Calculated properties

Within PET-OMat-S (machine-learned potential), CsRb3Tl2In2Te4 (space group Pm) (remark: without LO-TO splitting) is found to have a highest optical phonon frequency at Γ of 117 cm-1.